Simulation summary

[HSE06 on r2SCAN+rVV10 geometries] (Sc, W) co-doped monoclinic HfO2 (P21/c) with 12.5% Sc and 6.25% W on the cation sites, zero external stress, random alloy modelled by one Hf26Sc4W2O64 SQS (remark: not checked against measurements): energy relative to the polar Pca21 phase = -74.6 meV per formula unit
[r2SCAN] HfZrO4 in Pc, vacancy of Hf, net spin 1 μB at charge -3 and 0 μB at charge -4 (remark: one charge is never the lowest (negative U); the host also self-traps holes; such energies were too low in their lab check): vertical emission energy if radiative (hole capture at charge -4) = 0.20 eV, vertical photoionization energy (hole release from charge -3) = 2.55 eV
[PBEsol] vanadium silicide VSi2 in P6222, C40 phase, under uniaxial tensile stress along [10-10]: true tensile stress (at 1% tensile strain) = 3.58 GPa, true tensile stress (at 2.5% tensile strain) = 8.35 GPa, true tensile stress (at 5% tensile strain) = 14.8 GPa, true tensile stress (at 7.5% tensile strain) = 19.7 GPa, true tensile stress (at 10% tensile strain) = 23.2 GPa, true tensile stress (at 12.5% tensile strain) = 25.5 GPa
[r2SCAN+rVV10] a single Ir adatom on Pd(111) (remark: this method missed its lab check on barriers; the slab's magnetism may be an artefact): hopping diffusion barrier in the easiest direction = 0.120 eV
[r2SCAN] cerium oxide CeO2 in Fm-3m, cleavage on the (311) plane, fluorite structure, cleaved between atomic layers 0.82 Å apart, both surfaces O-terminated (remark: on a k-mesh that may miss the band edges): calculated band gap (rigidly separated, far apart) = 0.66 eV
[rev-vdW-DF2] Al/Ru-terminated RuAl(110) with adsorbed CH3C(O)CHCCH2 (remark: this method missed its lab check on binding energies): harmonic free energy of adsorption at 10 Pa (200 °C) = -1.78 eV, harmonic free energy of adsorption at 10 Pa (300 °C) = -1.46 eV, harmonic free energy of adsorption at 10 Pa (400 °C) = -1.15 eV
[ωB97M-V/C-PCM//B3LYP-D4 with no outer waters and a literature proton hydration energy] the aqueous equilibrium [Zn(C2H6O7P2)(H2O)4] ⇌ [Zn(C2H5O7P2)(H2O)4]⁻ + H⁺, ligand, in any protonation state: 1-hydroxyethane-1,1-diphosphonate (remark: the same calculation in ωB97M-V/SMD missed its lab check): pKa at 25 °C = 7.0
[r2SCAN] amorphous In-Ga-Zn oxide (In:Ga:Zn = 1:4:1), In atom (with a share of the trapped electrons; neighbours O at 2.12, 2.20, 2.34 and 2.50 Å; nearest metal Ga at 2.67 Å; 1.83 Å from the defect) at an O vacancy holding one H (charge -1; as H on metal; the missing O was bonded to 1 In, 1 Ga and 1 Zn; nearest metals Ga at 1.5 Å, In at 1.8 Å, Zn at 2.3 Å, In at 3.4 Å and Ga at 3.6 Å) (remark: a learned potential made the glass; metals trap two of the electrons, and in HSE06 such forms are almost never as stable as charge +1): gain of s electrons in the atom's sphere (relative to the same atom without the defect) = 0.16
[LDA] ZrO2:(La,V) in the polar Pca2₁ phase, on 3.12% and 3.12% of cation sites respectively, zero external stress, random alloy modelled by one Zr30LaVO64 SQS (remark: not checked against measurements): lattice constant a = 5.235 Å, lattice constant b = 5.029 Å, lattice constant c = 5.048 Å
[r2SCAN+rVV10 on r2SCAN geometries] rearranged NH2/NH-functionalized a-Si3N4 surface, one impact of a neutral 25 eV Ne atom, normal incidence, impact line 1.12 Å from a N atom 4.2 Å below the top and 0.41 Å from a Si atom 5.2 Å below the top, slab at 0 K, at peak force on the projectile (remark: not checked against measurements; one trajectory, not a mean; a learned potential made the glass): potential energy (relative to the slab at rest and the projectile far away) = 9.85 eV
[r2SCAN] amorphous Ga-Zn mixed oxide with a molar Ga-to-Zn ratio of 5:1, Ga atom (neighbours O at 1.81, 1.82, 1.87 and 1.88 Å; nearest metal Ga at 3.10 Å; 4.89 Å from the defect) at an O vacancy holding one H (charge 0; as H on metal; the missing O was bonded to 2 Ga and 2 Zn; nearest metals Zn at 1.8 Å, Ga at 1.9 Å, Ga at 2.0 Å, Zn at 2.2 Å and Ga at 3.3 Å) (remark: not checked against measurements; a learned potential made the glass; it may ionize in a larger cell; this method's Ga and In couplings were 30 to 70% too small in two measured radicals; the isotropic part lacks core polarization; this form is never the stable one in HSE06): isotropic ⁶⁹Ga hyperfine coupling = 174 MHz, principal ⁶⁹Ga hyperfine value (smallest in size) = 170 MHz, principal ⁶⁹Ga hyperfine value (middle in size) = 170 MHz, principal ⁶⁹Ga hyperfine value (largest in size) = 182 MHz
[LAK on r2SCAN geometries] amorphous In-Zn mixed oxide with a molar In-to-Zn ratio of 1:5, Zn atom (bonded to 4 O; 3.59 Å from the defect) (the lower in coupling of 2 such) at an O vacancy holding one H (charge +1; as H on metal; the missing O was bonded to 2 In and 2 Zn; nearest metals Zn at 2.0 Å, Zn at 2.0 Å, In at 2.2 Å, In at 2.9 Å and Zn at 3.2 Å) (remark: such values missed their lab check; a learned potential made the glass): quadrupole coupling C_Q of ⁶⁷Zn = -19.3 MHz
[DD-RSH-CAM] zirconium oxide ZrO2 in P42/nmc, Er_Zr defect (remark: this method missed its lab check; 4f levels left out): transition level above valence band (+1/-1) = 2.16 eV, transition level below conduction band (+1/-1) = 4.48 eV
[HSE06 on r2SCAN+rVV10 geometries] wurtzite ZnO with Ca on 8.33% of the cation sites, (0001) film at +2% biaxial strain, one quasi-random Zn44Ca4O48 cell, uniform polarization reversal through the layered hexagonal structure: calculated band gap (at the transition state) = 3.09 eV
[rev-vdW-DF2] NO adsorbed on Ir(100) (remark: this method missed its lab check on binding energies): harmonic free energy of adsorption at 10 Pa (200 °C) = -1.37 eV, harmonic free energy of adsorption at 10 Pa (300 °C) = -1.12 eV, harmonic free energy of adsorption at 10 Pa (400 °C) = -0.87 eV
[r2SCAN on HSE06 geometries] wurtzite AlN in P63mc, C on N's site next to Ga on Al's site, charge 0, spin 1/2, about C1 symmetry, nucleus: Al with 3 N at 1.87 to 1.89 Å and 1 C at 2.04 Å, 2.04 Å from the atom with the most spin: quadrupole coupling eQVzz/h of ²⁷Al = 9.59 MHz, net spin on the atom (in its Voronoi cell) = 0.083 electrons
[HSE06] interstitial F near the interface of amorphous SiO2 on amorphous InGaZnO4, 1.7 Å into the amorphous InGaZnO4 from interface 2, bonded to 1 Ga + 1 Zn at charge +1, bonded to 1 In + 1 Zn at charge -1 (remark: one site in one model; shallow levels aren't counted; includes a wider rearrangement of the stack; the defect moves or rebonds away from this site; its depth differs with its charge): stable charge with the Fermi level at the VBM of amorphous InGaZnO4 = 1 e, stable charge with the Fermi level at the CBM of amorphous InGaZnO4 = -1 e
[HSE06] gallium aluminum nitride GaAl7N8 in Cm, Ag_Al defect, alloy with ordered site occupancy, 2a crystallographic site with 4 adjacent nitrogen atoms, 1.90 Å away on average: distance from the Ag atom to its nearest neighbour, N (charge +1) = 2.12 Å, displacement of the Ag atom from the lattice site (charge +1) = 0.01 Å, distance from the Ag atom to its nearest neighbour, N (charge 0) = 2.12 Å, displacement of the Ag atom from the lattice site (charge 0) = 0.05 Å, distance from the Ag atom to its nearest neighbour, N (charge -1) = 2.15 Å, displacement of the Ag atom from the lattice site (charge -1) = 0.02 Å
[PBEsol] Mo(110) (clean), band of the rock of CH3 bonded to N (the 3rd highest in wavenumber of 4 such; one mode per cell) at the reacting site before the step NMe2* + H* → HNMe2 (earlier: HNMe2 dissociates at a bond to H), cell covering 1.1 square nanometres (remark: such values missed their lab check in r2SCAN+rVV10): harmonic wavenumber = 1023 cm-1
[HSE06] monoclinic As2Se3 in P21/c, Re on As's site, on the 4e site with 3 Se neighbours at a mean 2.43 Å (remark: a lower state may be missing; spin-orbit coupling matters here, and is left out; less sure for a partly filled d or f shell): transition level above valence band (+1/0) = 0.76 eV, transition level below conduction band (+1/0) = 1.28 eV, transition level above valence band (0/-1) = 1.31 eV, transition level below conduction band (0/-1) = 0.73 eV
[r2SCAN+rVV10] (101)-oriented alpha-cristobalite SiO2 with 4.9 Q3 Si-OH surface sites per nm², band of the bend of SH bonded to Mo (one mode per cell) at the reacting site after the step O-MoCl4* + H2S → O-MoCl3(SH)* + HCl (earlier: MoCl5 binds at O-H and loses Cl as HCl), cell covering 1.6 square nanometres (remark: not checked against measurements; the product may have lower forms): infrared intensity (per cell, field normal to the surface) = 1.1 km/mol
[HISS + one-dimensional multiphonon theory with HSE06 coupling] zinc-blende GaAs, Rh_i defect, μ_tot(q = +1) = 2 μB, μ_tot(q = 0) = 1 μB (remark: from an extrapolated curve; other routes probably dominate; such values missed their lab check badly, and real capture can be far faster): direct multiphonon capture cross-section at 300 K (hole capture at charge 0) = 1.1e-22 cm²
[ωB97M-V//r2SCAN+rVV10 with a CCSD(T) cluster correction] Ge(111) terminated with one F per outermost Ge atom, etch step (*Ge)3GeF + H2O(g) + H2O(g) → (*Ge)3Ge(OH) + HF(g) + H2O(g) (H2O replacing F, with a second H2O as the proton's relay), simulation cell with a 1.25 nm² cross-section parallel to the surface (remark: r2SCAN+rVV10 missed its lab check on barriers): activation barrier (from the adsorbed state) = 0.15 eV, transition-state energy (relative to the separated reactants) = -0.79 eV, reverse barrier (from the adsorbed products) = 0.23 eV, overall barrier (largest rise from any state to a later one, desorption included) = 1.09 eV
[r2SCAN+rVV10] monoclinic HfO2(-111) hydroxylated to 2.3 terminal OH/nm² and 2.3 bridging OH/nm², with 2.3 H2O/nm², reaction O-H* + SiCl4 → O-SiCl3* + HCl (first ligand exchange), calculated in a cell of 1.31 square nanometers (remark: other bonds change too): length of the new Si-O bond in the product = 1.57 Å
[HSE06 (partly with r2SCAN force constants) + T-matrix] alpha-Ga2O3, B_Ga defect, neutral charge state, relaxed off-site B configuration (remark: not checked against measurements; the change in the bonds probably reaches beyond the atoms calculated): lowest resonant phonon-scattering frequency (sharp or broad, from the scattering phase shifts) = 3.2 THz
[r2SCAN] F-43m phase of GaAs with Tl-for-Ga substitution at 6.25% of the Ga positions (doping level 1.4×10²¹ cm⁻³), periodically doped with neutral impurities, r2SCAN cell parameters from before doping, excluding SOC (remark: not checked against measurements): dopant scattering potential for electrons (rms matrix element times cell volume, between states 1.11 Å⁻¹ apart and 0.41 eV from the band edge) = 21 eV Å³
[rev-vdW-DF2] HCHO adsorbate on Ni2Al3(10-11), Al-terminated (remark: this method missed its lab check on binding energies): harmonic free energy of adsorption at 10 Pa (200 °C) = -1.28 eV, harmonic free energy of adsorption at 10 Pa (300 °C) = -1.02 eV, harmonic free energy of adsorption at 10 Pa (400 °C) = -0.76 eV
[LAK on r2SCAN geometries] amorphous In-Ga-Zn oxide (In:Ga:Zn = 3:1:2), O atom (bonded to 2 In and 2 Zn; 2.50 Å from the defect) at an O vacancy with one H 2.3 Å away (charge -1; as H on metal; the missing O was bonded to 3 In and 1 Ga; the metals nearest to the vacant site are Ga at 1.8 Å, In at 2.1 Å, In at 2.3 Å, In at 2.7 Å and Zn at 3.0 Å) (remark: such values missed their lab check; a learned potential made the glass; the structure isn't a minimum in HSE06; it may ionize in a larger cell; metals trap two of the electrons, and in HSE06 such forms are almost never as stable as charge +1): quadrupole coupling C_Q of ¹⁷O = 1.46 MHz
[r2SCAN with semicore states] amorphous indium gallium zinc oxide with an atomic ratio of In:Ga:Zn = 1:1:4, Zn atom (bonded to 5 O at 1.91 to 2.46 Å), non-defective cell, melt-quench realization 6 (remark: such values missed their lab check; a learned potential made the glass): quadrupole coupling C_Q of ⁶⁷Zn = 21.7 MHz
[HISS] interstitial O near the interface of SiO2 on the polar faces of GaN, 0.2 Å into the GaN from interface 1, the Ga face, (0001), of GaN against SiO2, bonded to 4 Ga at charge +2, bonded to 3 Ga at charge -2 (remark: one site in one model; not converged with the cell's size; its depth differs with its charge; the same calculation in HSE06 missed its lab check): effective correlation energy U (charge -1) = 0.46 eV
[PBE0-D3(BJ)//ωB97X-D3(BJ)] reactant complex of the gas-phase abstraction Co(acac)2 + O → Co(CH3C(O)CHC(CH2)O)(acac) + OH, sextet; acac: acetylacetonate (remark: not checked against measurements): enthalpy at 298 K relative to the separated reactants = -109.0 kJ/mol
[r2SCAN] polar orthorhombic (Pca21) ZrO2 with Ge on 3.12% of the cation sites and Ce on 3.12% of the cation sites, stress-free, one quasi-random Zr30GeCeO64 cell, single domain, axis 1 the long one and 3 along the polarization as counted from fluorite (remark: not checked against measurements): piezoelectric constant d33 = -2.0 pm/V, piezoelectric constant d31 = -4.9 pm/V, piezoelectric constant d32 = -2.9 pm/V, piezoelectric constant d15 = -4.5 pm/V, piezoelectric constant d24 = 10.8 pm/V, piezoelectric constant d33,f of a clamped film (along c) = -4.23 pm/V